Sb<sub>2</sub>B<sub>3</sub>N<sub>3</sub>Te<sub>3</sub> (space group P321); r²SCAN; magnetic moment per atom 0.0 μ_B/atom